First-principles data

1. CsCl-type IrAl: WC (remark: doubtful) density of states within about 0.2 eV of the Fermi level 0.290 states/eV per atom
2. MnSb2FeO6 (C2/c): PBE+U net moment 0.1 μB per atom